Relaxed structures from a DFT study of an O vacancy near the interface of amorphous HfO2 on monolayer WSe2

They can include metastable forms and reference structures, such as a clean host or a free molecule. Learned potentials proposed many of the starting structures, and made any amorphous part.

A periodic cell (H16Hf100O207Se64W32, charge +2), relaxed in HSE06+D3(BJ):
419
Lattice="13.1978 11.4296 0 -13.1978 11.4296 0 0 0 20.1295" pbc="T T T"
Se -2.873 3.528 1.541
Se -4.557 6.418 1.541
Se 8.658 12.105 1.538
Se 6.97 14.964 1.532
Se 0.397 3.531 1.597
Se 3.659 3.508 1.646
Se -1.235 6.394 1.581
Se 2.029 6.398 1.634
Se 5.28 6.38 1.608
Se -9.551 9.296 1.637
Se -6.198 9.288 1.594
Se -2.88 9.269 1.587
Se 0.398 9.252 1.617
Se 3.639 9.28 1.645
Se 6.983 9.265 1.581
Se 10.31 9.252 1.575
Se -11.171 12.1 1.641
Se -7.881 12.138 1.641
Se -4.541 12.109 1.572
Se -1.242 12.108 1.603
Se 2.019 12.096 1.636
Se 5.305 12.132 1.61
Se 11.965 12.114 1.591
Se 3.648 14.944 1.617
Se -6.231 14.954 1.582
Se -2.874 14.953 1.575
Se 0.391 14.958 1.598
Se -4.563 17.827 1.556
Se -1.242 17.811 1.585
Se 2.027 17.832 1.622
Se 5.286 17.831 1.58
Se 0.398 20.683 1.606
W -1.266 2.586 3.238
W -6.211 5.445 3.174
W -2.908 5.439 3.187
W -7.87 8.326 3.218
W -4.548 8.315 3.212
W -1.26 8.292 3.248
W 5.32 8.318 3.225
W 8.642 8.306 3.205
W -6.189 11.181 3.244
W -2.901 11.165 3.245
W 7.006 11.18 3.209
W 10.294 11.166 3.216
W -4.543 14.017 3.213
W 5.337 14.043 3.237
W 8.648 14.02 3.17
W -6.209 16.874 3.208
W -2.907 16.868 3.213
W 3.663 16.858 3.248
W -1.258 19.717 3.237
W 2.013 2.57 3.288
W 0.37 5.434 3.254
W 3.656 5.423 3.274
W 2.028 8.301 3.29
W -12.819 11.148 3.279
W 0.38 11.149 3.285
W -9.52 11.167 3.302
W 3.677 11.165 3.291
W -7.862 14.037 3.279
W -1.26 14.011 3.255
W 2.018 14.002 3.277
W 0.375 16.865 3.253
W 2.032 19.735 3.277
Se -2.938 3.552 4.846
Se -4.562 6.387 4.826
Se 5.342 6.405 4.847
Se 7.033 14.988 4.828
Se 5.349 17.831 4.825
Se 0.35 3.542 4.916
Se 3.658 3.527 4.93
Se -1.295 6.38 4.892
Se 1.999 6.383 4.915
Se -9.496 9.241 4.926
Se 0.367 9.239 4.932
Se 3.702 9.248 4.928
Se -6.201 9.256 4.871
Se -2.915 9.25 4.893
Se 6.996 9.268 4.856
Se 10.281 9.257 4.872
Se -11.181 12.099 4.948
Se -7.821 12.135 4.932
Se -4.542 12.131 4.893
Se -1.274 12.115 4.92
Se 2.027 12.104 4.944
Se 5.383 12.143 4.899
Se 8.651 12.136 4.853
Se 11.912 12.117 4.902
Se -6.161 14.988 4.864
Se -2.919 14.981 4.882
Se 0.367 14.977 4.915
Se 3.674 14.962 4.903
Se -4.559 17.832 4.853
Se -1.282 17.818 4.897
Se 2.016 17.814 4.901
Se 0.367 20.665 4.921
H -7.239 6.555 7.024
H 5.965 6.577 7.023
H 2.908 5.682 7.11
H 2.924 17.208 7.093
H -4.741 7.062 7.323
O -7.737 14.904 7.268
O 5.45 14.881 7.268
H -4.758 18.704 7.432
H 0.428 0.373 7.479
H 0.377 11.85 7.495
O -2.204 2.763 7.643
O 1.008 2.12 7.743
O 3.585 6.075 7.669
O 0.142 10.931 7.679
O 0.996 13.647 7.727
O 3.573 17.535 7.723
O 0.196 22.309 7.656
O -2.172 13.957 7.829
O -6.96 6.245 7.895
O 6.232 6.274 7.9
O -4.828 7.759 7.982
Hf 6.008 13.163 8.048
O 8.3 7.927 8.126
O 2.812 9.476 8.108
Hf -7.191 13.183 8.059
O -10.383 9.425 8.205
O -9.146 12.432 8.245
O 4.062 12.421 8.213
O 8.058 12.748 8.296
O -5.184 12.796 8.434
Hf -0.489 3.165 8.55
O -0.062 5.04 8.499
O 1.066 7.696 8.486
O -0.173 16.585 8.505
Hf -0.49 14.698 8.592
O 1.037 19.129 8.607
Hf 5.03 4.721 8.738
O -1.261 8.675 8.811
Hf 5.051 16.143 8.752
O -7.144 11.223 8.949
O -2.516 6.441 8.952
Hf 3.047 7.608 8.972
Hf 0.668 9.679 9.032
Hf 2.437 13.398 9.013
O -2.621 17.992 9.05
O -1.307 20.187 9.029
O 5.036 8.682 9.111
O 6.084 11.293 9.134
Hf -10.752 13.35 9.065
Hf 9.832 13.676 9.095
Hf 3.045 18.991 9.1
Hf 0.744 21.122 9.06
O 3.198 3.864 9.206
O -8.119 8.668 9.212
Hf 4.095 10.544 9.243
O 3.215 15.3 9.229
Hf -3.197 8.31 9.252
Hf -9.079 10.534 9.271
Hf -3.265 13.466 9.331
Hf -0.479 6.734 9.443
Hf -3.299 19.9 9.438
O -4.435 3.915 9.456
Hf -6.421 7.512 9.465
Hf 6.664 7.528 9.51
O 9.852 10.759 9.464
Hf -0.585 18.247 9.542
O -4.411 15.18 9.606
O -3.316 11.197 9.716
O 2.143 11.463 9.74
O -7.359 14.322 9.683
O 5.873 14.317 9.662
O -5.097 9.21 9.834
O -11.052 11.434 9.802
Hf -5.366 11.247 9.876
Hf 7.943 11.291 9.903
O 11.662 12.743 9.877
O 4.37 6.412 10.09
O 7.855 9.216 10.106
O 4.442 17.798 10.093
O 0.822 2.874 10.217
O 0.824 14.342 10.207
O -1.918 3.622 10.3
O -1.511 12.783 10.332
O -1.89 15.121 10.298
O -6.678 16.826 10.25
O 6.581 16.792 10.261
Hf -3.251 5.25 10.535
O 2.345 9.058 10.518
O 1.804 6.221 10.561
Hf -3.298 16.67 10.552
O 1.926 17.678 10.639
O 2.294 20.486 10.649
O -4.357 7.058 10.697
O -0.131 10.618 10.847
O 8.586 13.035 10.793
O -4.435 18.497 10.838
O -0.088 22.043 10.858
Hf 2.281 4.289 11.035
Hf 11.243 11.164 10.977
Hf -5.9 14.783 11.02
Hf 7.347 14.82 10.97
O -0.061 8.042 11.067
O -4.796 12.89 11.082
O 3.162 13.515 11.09
O -10.014 13.57 11.121
Hf 2.305 15.739 11.07
O -2.678 8.987 11.166
O -0.024 19.412 11.224
O -1.58 6.092 11.293
O 4.421 10.726 11.328
O -8.869 10.772 11.345
O 10.433 9.037 11.425
Hf -2.042 11.094 11.366
O -1.662 17.554 11.375
O -6.753 7.861 11.556
O 6.226 7.905 11.618
O -6.085 10.504 11.7
Hf 1.658 11.134 11.722
Hf -0.586 2.631 11.751
Hf -11.457 10.962 11.846
Hf -0.643 14.081 11.782
Hf 5.231 6.039 11.903
Hf 5.324 17.502 11.9
Hf 1.71 7.728 11.976
Hf -4.691 8.756 12.043
O 8.267 10.694 12.047
O -4.336 4.392 12.053
O 6.373 13.196 12.117
O -4.39 15.861 12.09
Hf 1.812 19.14 12.144
Hf 8.332 8.591 12.187
O 3.729 4.745 12.318
Hf 4.417 12.7 12.34
O -6.9 13.328 12.269
O 3.824 16.159 12.288
O 0.8 4.196 12.376
Hf -8.793 12.71 12.399
O 0.802 15.652 12.382
O 11.183 12.573 12.474
O 3.899 19.243 12.518
Hf -1.454 7.635 12.591
O 3.691 7.765 12.591
Hf -7.841 9.366 12.626
O 0.753 12.72 12.623
O -6.907 15.848 12.575
O 6.319 15.755 12.595
O 0.737 1.226 12.658
Hf 5.005 9.286 12.731
Hf -1.448 19.132 12.666
O -1.917 12.664 12.797
O -3.785 10.67 12.874
O 1.421 9.57 13.013
Hf -5.541 11.974 13.111
O 1.425 20.887 13.177
O -10.236 11.613 13.337
O 2.955 11.645 13.251
Hf 7.53 12.016 13.302
O -1.55 15.175 13.266
O -1.383 3.57 13.355
O 0.487 7.041 13.456
O -3.37 8.033 13.466
O -1.24 9.558 13.523
O 0.476 18.384 13.528
O -7.578 11.299 13.617
O 5.565 11.29 13.627
O -5.947 8.898 13.691
O 6.892 8.973 13.689
O 8.607 13.628 13.679
O 9.603 8.388 13.812
O -4.647 13.739 13.769
O -9.5 13.926 13.949
O 3.786 13.926 13.904
Hf 7.954 15.648 13.919
Hf -5.322 15.724 13.918
O -1.133 20.76 13.89
O -1.691 6.127 14.062
O 5.189 6.327 14.059
Hf -0.143 16.472 14.066
O -1.892 17.732 14.132
O -5.232 17.76 14.121
O 5.433 17.756 14.053
Hf 0.082 5.024 14.181
O -5.091 6.183 14.214
Hf 10.585 13.675 14.199
Hf -2.696 13.844 14.278
Hf 4.308 4.354 14.424
Hf 1.935 13.084 14.393
Hf 4.497 15.777 14.365
Hf -11.317 12.963 14.454
O 2.635 5.51 14.611
O -8.24 8.991 14.647
O 2.949 16.995 14.6
O 4.576 9.046 14.736
Hf 0.461 9.659 14.792
Hf -2.871 10.045 14.759
O 0.601 14.544 14.772
O 0.702 3.13 14.867
O -3.557 4.024 15.094
Hf 6.519 7.572 15.147
Hf 10.483 9.791 15.099
O -5.508 11.378 15.095
O 10.428 11.838 15.073
O 6.409 15.236 15.12
O -6.925 15.35 15.079
Hf -3.302 6.493 15.162
Hf -6.373 7.571 15.172
O 7.639 11.38 15.203
O -3.597 15.756 15.15
Hf 0.544 20.749 15.164
Hf 3.312 7.257 15.265
O -3.013 12.092 15.294
Hf -3.52 17.925 15.323
Hf 3.713 18.691 15.255
O 1.371 11.348 15.357
O -11.89 11.246 15.454
Hf -7.533 10.749 15.57
Hf 5.543 10.76 15.623
O 1.719 8.455 15.751
O -1.122 10.432 15.84
O 2.378 20.092 15.764
O -2.877 8.347 15.907
O -1.673 2.434 16.074
O -1.747 14.032 16.129
O -0.136 16.592 16.058
O -0.066 5.171 16.234
O -1.04 21.617 16.225
O -2.77 19.579 16.309
O -7.805 7.062 16.435
O 5.032 7.064 16.39
O 2.276 13.573 16.414
O 2.3 2.074 16.474
O 4.236 3.969 16.505
O 7.867 7.038 16.492
O 4.338 15.368 16.477
O -5.003 6.955 16.566
O -6.475 9.383 16.631
O -7.095 12.591 16.648
O 6.511 9.364 16.671
O 0.177 19.242 16.679
O -9.119 11.095 16.838
O 6.053 12.493 16.765
O -5.038 14.245 16.847
Hf 0.207 14.658 16.831
Hf 0.242 3.179 16.928
O -2.759 5.584 16.85
O 3.955 11.115 16.854
Hf -4.857 12.179 16.918
O -3.47 10.545 17.047
O 9.633 10.499 17.038
O 8.14 14.152 16.976
Hf -6.982 14.772 17.031
O 2.777 6.606 17.094
Hf 11.487 11.917 17.12
Hf -1.789 11.974 17.11
Hf 8.257 12.089 17.097
Hf 6.256 14.841 17.142
O 3.161 18.001 17.082
Hf -3.105 3.58 17.207
O -3.387 17.181 17.249
O -0.608 7.935 17.311
Hf -11.202 11.573 17.417
Hf 1.924 11.629 17.391
Hf -3.117 15.13 17.394
O 0.115 1.136 17.637
O 0.084 12.643 17.557
Hf 1.944 19.449 17.829
Hf 1.455 7.955 17.901
Hf -2.446 8.84 17.855
O 9.982 12.939 17.95
Hf -0.529 17.639 17.857
Hf -0.97 5.966 18.046
O -3.216 13.053 18.02
Hf 3.212 14.629 18.011
O -6.809 16.56 17.97
Hf 3.219 3.103 18.071
O -1.29 15.636 18.114
O 6.574 16.548 18.079
O -1.316 3.907 18.196
Hf 4.583 6.458 18.221
O 1.338 9.964 18.225
O 1.422 15.342 18.214
Hf -2.721 20.315 18.204
Hf -5.168 17.728 18.341
Hf 4.919 17.869 18.265
O 1.514 21.356 18.295
O 1.42 3.724 18.384
Hf -8.084 11.964 18.443
Hf -4.755 6.567 18.475
O -5.85 11.48 18.522
Hf 5.004 11.975 18.496
Hf -6.167 9.447 18.616
O -1.397 10.467 18.627
O -7.96 14.03 18.65
Hf 6.818 9.339 18.679
H -0.435 10.331 18.742
O 7.3 11.354 18.668
O 5.2 14.031 18.677
O -2.579 7.007 18.829
O 8.676 8.305 18.847
O -4.331 8.628 18.756
O 11.575 10.555 18.837
O -10.051 12.574 18.794
O 3.054 12.65 18.759
O -4.09 4.568 18.857
O 6.267 7.415 18.945
O 1.012 18.092 18.913
O -1.754 18.812 18.861
O 0.672 6.54 19.016
O -6.586 7.469 18.982
O 3.428 8.027 18.963
O -4.339 15.874 19.041
O 3.809 19.488 18.97
O 3.692 16.404 19.134
H -0.717 21.832 19.137
O 3.566 4.941 19.161
H -8.946 8.906 19.232
H 3.873 8.858 19.232
O 5.088 10.111 19.224
H 2.802 16.791 19.229
H 2.638 5.209 19.296
O -7.939 10.16 19.26
H 8.516 15.46 19.39
H -4.829 15.293 19.631

A periodic cell (H16Hf100O207Se64W32, charge +1, net moment 1 μB), relaxed in HSE06+D3(BJ):
419
Lattice="13.1978 11.4296 0 -13.1978 11.4296 0 0 0 20.1295" pbc="T T T"
Se -4.542 6.428 1.542
Se 6.982 14.971 1.541
Se -2.864 3.54 1.557
Se 0.401 3.545 1.602
Se 3.662 3.522 1.635
Se -1.226 6.403 1.587
Se 2.032 6.411 1.628
Se 5.291 6.4 1.598
Se -9.543 9.308 1.621
Se -6.184 9.293 1.576
Se -2.875 9.277 1.581
Se 0.402 9.263 1.613
Se 3.65 9.296 1.637
Se 6.999 9.285 1.582
Se 10.316 9.274 1.581
Se -11.169 12.114 1.635
Se -7.875 12.144 1.623
Se -4.531 12.122 1.563
Se -1.235 12.121 1.599
Se 2.027 12.106 1.632
Se 5.317 12.139 1.615
Se 8.665 12.118 1.551
Se 11.965 12.125 1.596
Se -6.218 14.972 1.567
Se -2.869 14.969 1.569
Se 0.394 14.97 1.591
Se 3.658 14.95 1.611
Se -1.24 17.831 1.58
Se 2.027 17.845 1.605
Se 5.295 17.839 1.57
Se -4.553 17.851 1.556
Se 0.398 20.698 1.602
W -1.256 2.595 3.248
W -6.202 5.459 3.174
W -2.897 5.452 3.199
W -7.863 8.339 3.203
W -4.541 8.326 3.21
W -1.254 8.303 3.247
W 5.33 8.334 3.222
W 8.652 8.324 3.212
W -6.182 11.19 3.229
W -2.896 11.176 3.24
W 7.013 11.193 3.221
W 10.301 11.178 3.231
W -4.538 14.031 3.205
W -1.254 14.025 3.25
W 8.657 14.032 3.187
W 5.343 14.053 3.24
W -6.202 16.889 3.202
W -2.9 16.883 3.211
W 0.379 16.878 3.244
W 3.666 16.87 3.234
W -1.253 19.732 3.239
W 2.022 2.583 3.285
W 0.379 5.447 3.261
W 3.667 5.438 3.264
W 2.037 8.316 3.284
W -12.812 11.161 3.278
W -9.514 11.178 3.289
W 0.386 11.161 3.282
W 3.683 11.178 3.291
W -7.854 14.049 3.261
W 2.023 14.014 3.27
W 2.039 19.748 3.264
Se -4.558 6.402 4.83
Se 5.351 6.418 4.846
Se 7.035 15.005 4.833
Se 5.349 17.847 4.813
Se 3.673 3.541 4.919
Se -2.924 3.564 4.864
Se 0.365 3.554 4.919
Se -1.283 6.397 4.9
Se 2.016 6.398 4.912
Se -9.488 9.253 4.912
Se -6.198 9.269 4.861
Se -2.91 9.264 4.891
Se 0.375 9.251 4.929
Se 3.708 9.26 4.926
Se 7 9.279 4.863
Se 10.291 9.268 4.883
Se -11.169 12.11 4.944
Se -7.815 12.146 4.915
Se -4.54 12.143 4.883
Se -1.269 12.128 4.915
Se 2.03 12.119 4.941
Se 8.657 12.149 4.869
Se 11.927 12.126 4.91
Se 5.385 12.158 4.905
Se -6.16 15 4.856
Se -2.915 14.993 4.877
Se 0.374 14.989 4.91
Se 3.675 14.98 4.895
Se -4.554 17.843 4.852
Se -1.273 17.829 4.894
Se 2.022 17.828 4.888
Se 0.381 20.677 4.918
H -7.279 6.529 7.008
H 2.912 5.764 7.117
H 5.964 6.588 7.084
H 2.865 17.173 7.128
H -4.797 7.039 7.33
O -7.758 14.91 7.279
O 5.43 14.874 7.254
H 8.323 7.432 7.394
H 0.38 0.369 7.508
H 0.35 11.817 7.53
O 0.986 2.152 7.732
O -2.189 2.563 7.745
O 3.574 6.116 7.72
O 0.123 10.895 7.712
O 3.536 17.526 7.719
O 0.127 22.316 7.702
O 0.955 13.593 7.759
O -2.216 13.932 7.826
O -6.998 6.22 7.879
O 6.243 6.267 7.95
O -4.883 7.736 7.988
Hf 5.974 13.153 8.032
O 8.228 8.042 8.133
Hf -7.231 13.177 8.062
O -10.449 9.426 8.21
O 2.767 9.442 8.2
O -9.197 12.431 8.249
O 4.018 12.428 8.235
O -0.096 5.099 8.442
O -5.231 12.781 8.427
O 8.029 12.755 8.385
Hf -0.488 3.233 8.541
O -0.2 16.531 8.508
O 1.033 7.683 8.569
Hf -0.533 14.644 8.613
O 1.001 19.103 8.606
Hf 5.015 16.12 8.745
Hf 5.008 4.713 8.766
O -1.308 8.639 8.863
O -7.192 11.21 8.929
O -1.324 20.137 8.937
O -2.576 6.406 8.967
O 6.039 11.222 8.98
O -2.659 17.972 9.021
Hf 3.013 7.577 9.087
Hf 0.638 9.66 9.086
Hf -10.8 13.356 9.073
Hf 2.397 13.365 9.06
Hf 3.005 18.989 9.091
Hf 0.644 21.097 9.095
O 3.163 3.87 9.21
O -8.17 8.673 9.186
O 5.008 8.669 9.229
Hf 9.902 13.527 9.239
O 3.176 15.291 9.208
Hf -3.263 8.271 9.276
Hf -9.14 10.536 9.259
Hf 4.07 10.54 9.261
Hf -3.309 13.449 9.334
Hf -3.288 19.892 9.395
Hf -0.544 6.736 9.489
Hf -6.501 7.492 9.459
Hf -0.624 18.204 9.513
Hf 6.676 7.508 9.575
O 9.84 10.822 9.609
O -4.461 15.154 9.6
O 8.759 15.182 9.554
O -3.364 11.178 9.7
O -7.4 14.302 9.694
O 5.832 14.277 9.657
O -5.151 9.186 9.834
O -11.125 11.446 9.828
O 2.11 11.454 9.825
Hf -5.418 11.226 9.865
Hf 7.843 11.263 9.855
O 4.39 6.385 10.12
O 4.464 17.821 10.062
O 0.766 2.874 10.199
O -1.911 3.632 10.246
O 7.884 9.258 10.213
O 11.56 12.693 10.23
O 0.795 14.318 10.227
O 6.55 16.743 10.246
O -1.531 12.759 10.314
O -1.941 15.084 10.307
O -6.688 16.777 10.291
Hf -3.311 5.205 10.547
Hf -3.356 16.649 10.531
O 1.85 6.229 10.618
O 2.246 9.068 10.636
O 1.956 17.662 10.63
O 2.228 20.496 10.646
O -4.406 7.03 10.706
O -4.505 18.471 10.756
O -0.195 10.566 10.894
O -0.221 21.978 10.933
O 8.496 12.821 11.009
Hf -5.938 14.758 11.038
Hf 7.278 14.779 11.001
Hf 2.269 4.269 11.067
O -0.091 7.974 11.141
O -4.83 12.867 11.074
O -10.049 13.599 11.124
O 3.19 13.577 11.111
Hf 2.294 15.704 11.07
O -2.732 8.967 11.19
O -0.054 19.336 11.186
O -1.66 6.065 11.326
O 4.4 10.734 11.312
O -8.868 10.77 11.314
Hf -2.1 11.085 11.345
Hf 11.072 11.053 11.312
O -2.72 20.312 11.325
O -1.723 17.507 11.367
O -6.802 7.851 11.553
O 6.269 7.854 11.661
O -6.122 10.494 11.691
Hf -0.657 2.576 11.754
Hf -11.583 10.946 11.841
Hf 1.609 10.988 11.815
Hf -0.645 14.04 11.798
Hf 5.234 6.021 11.935
Hf 5.283 17.491 11.896
Hf -4.755 8.737 12.048
O -4.378 4.344 12.072
Hf 1.687 7.704 12.095
O -4.422 15.84 12.087
Hf 1.77 19.125 12.12
Hf 8.433 8.596 12.195
O 6.333 13.247 12.183
O 3.73 4.726 12.329
O -6.939 13.298 12.264
O 3.789 16.161 12.297
O 0.771 4.177 12.371
Hf -8.839 12.68 12.378
Hf 4.406 12.674 12.355
O 0.798 15.629 12.382
O 3.849 19.245 12.485
O 0.707 1.228 12.636
Hf -1.523 7.623 12.629
O 3.714 7.793 12.603
Hf -7.905 9.371 12.607
O 0.739 12.67 12.642
O -6.944 15.798 12.628
O 6.288 15.785 12.586
Hf 5.118 9.302 12.678
O 11.218 12.601 12.706
Hf -1.464 19.031 12.682
O 9.254 10.586 12.828
O -1.947 12.626 12.785
O -3.824 10.658 12.875
Hf 7.67 11.938 13.141
Hf -5.575 11.953 13.111
O 1.305 9.482 13.151
O 1.351 20.864 13.175
O -1.489 3.643 13.288
O -10.295 11.588 13.297
O 2.95 11.574 13.274
O -1.499 15.112 13.32
O 0.42 6.972 13.517
O -3.458 8.044 13.494
O 0.46 18.385 13.534
O 5.635 11.244 13.554
O -7.621 11.289 13.617
O -6.033 8.922 13.68
O 7.062 8.994 13.69
O -1.291 9.468 13.659
O 8.563 13.653 13.745
O -3.445 19.512 13.667
O -1.238 20.857 13.741
O -4.651 13.706 13.755
O -9.52 13.891 13.946
O 3.727 13.888 13.919
Hf -5.324 15.687 13.938
Hf 7.884 15.651 13.924
O 5.306 17.742 14.044
Hf -0.061 4.986 14.115
O -1.804 6.149 14.096
O -5.187 6.21 14.102
O 5.25 6.328 14.07
Hf -0.053 16.419 14.115
O -5.218 17.71 14.111
O -1.795 17.607 14.171
Hf -2.67 2.332 14.251
Hf -2.696 13.798 14.281
Hf 4.356 4.302 14.41
Hf -11.351 12.957 14.433
Hf 1.895 12.974 14.422
Hf 4.383 15.758 14.375
O 2.765 5.5 14.627
O -8.335 8.985 14.634
O 2.815 16.98 14.586
O 4.748 9.013 14.695
O 0.62 3.085 14.825
Hf -2.949 10.013 14.772
O 0.638 14.5 14.809
Hf 10.32 9.923 14.851
Hf 0.35 9.448 15.025
O -3.597 4.202 15.143
Hf -6.521 7.548 15.094
Hf 6.602 7.569 15.123
O -5.525 11.367 15.098
O 7.647 11.419 15.129
O -6.896 15.329 15.126
O 6.312 15.293 15.105
Hf 0.408 20.776 15.117
Hf -3.441 6.482 15.173
Hf 3.473 7.234 15.246
O 10.315 11.982 15.211
O -3.606 15.698 15.171
Hf -3.462 17.912 15.242
Hf 3.573 18.694 15.243
O -3.033 12.066 15.328
O -11.96 11.24 15.426
O 1.266 11.248 15.403
Hf -7.56 10.733 15.564
Hf 5.623 10.77 15.552
O 1.978 8.502 15.742
O 2.215 20.071 15.753
O -3.012 8.338 15.932
O -1.251 10.351 15.969
O -1.725 2.553 16.103
O -0.104 5.158 16.139
O -1.728 14.005 16.125
O -0.066 16.561 16.114
O -2.927 19.71 16.092
O -1.215 21.668 16.096
O 2.266 2.072 16.447
O -5.214 6.85 16.448
O -7.948 7.084 16.411
O 5.167 7.073 16.415
O 2.285 13.51 16.433
O 4.26 3.913 16.506
O 7.927 6.924 16.472
O 4.266 15.365 16.483
O -6.497 9.36 16.601
O 6.618 9.38 16.621
O -7.112 12.56 16.662
O 6.059 12.56 16.685
O -0.038 19.295 16.664
O -9.164 11.077 16.814
O 4.008 11.102 16.801
Hf 0.222 3.192 16.894
O -0.383 8.003 16.895
Hf -4.877 12.178 16.937
O -5.049 14.249 16.892
O 8.125 14.254 16.916
Hf 0.222 14.626 16.883
Hf 8.255 12.18 17.001
O -2.991 5.785 17.076
O 2.922 6.573 17.085
O 9.558 10.582 17.066
Hf 11.405 11.97 17.098
Hf -6.983 14.78 17.09
Hf 6.206 14.83 17.098
O 3.015 18.002 17.069
O -3.557 10.574 17.178
Hf -1.81 11.979 17.157
O -3.12 17.239 17.184
Hf -3.119 3.681 17.271
Hf -3.104 15.134 17.331
Hf -11.247 11.568 17.383
Hf 1.942 11.592 17.384
O 0.071 1.164 17.579
O 0.083 12.603 17.579
Hf 1.63 7.981 17.822
Hf -2.375 8.864 17.807
Hf -0.741 17.608 17.834
Hf 1.76 19.429 17.802
Hf -0.852 6.08 17.927
O 9.951 13.045 17.97
O -3.223 13.088 18.031
Hf 3.211 14.562 18.04
O -6.763 16.556 18.038
Hf -2.639 20.375 17.982
Hf 3.209 3.091 18.055
O -1.284 15.568 18.14
O 6.474 16.567 18.058
O -1.31 4.048 18.17
Hf 4.678 6.457 18.236
O 1.381 9.944 18.248
Hf 4.773 17.908 18.237
O 1.419 3.756 18.337
Hf -5.002 6.434 18.336
O 1.42 15.202 18.323
Hf -5.099 17.799 18.34
O 1.384 21.364 18.253
Hf -8.109 11.92 18.431
Hf 5.046 11.948 18.436
O -5.872 11.469 18.546
O -4.322 8.37 18.61
Hf -6.101 9.426 18.562
Hf 6.937 9.396 18.609
O 7.277 11.437 18.589
O 8.763 8.362 18.739
O -1.409 10.497 18.683
O -7.979 13.993 18.671
O 5.208 14.012 18.666
H -0.457 10.372 18.845
O 11.618 10.577 18.752
O -10.086 12.551 18.766
O 3.091 12.583 18.765
O -4.183 4.566 18.938
O 0.775 6.593 18.887
O -1.99 7.334 18.946
O -6.706 7.486 18.922
O 6.384 7.456 18.932
O 3.541 8.051 18.948
O 0.843 18.048 18.855
O -1.833 18.888 18.875
O 3.66 19.51 18.942
O -4.253 15.959 18.984
H -0.651 21.848 18.977
O 3.606 4.932 19.14
O 3.642 16.392 19.121
H 2.683 5.23 19.239
H -9.034 8.908 19.161
H 4.012 8.883 19.189
O -7.92 10.086 19.176
O 5.167 10.097 19.188
H 2.73 16.719 19.218
H 8.493 15.433 19.518
H -4.758 15.378 19.561
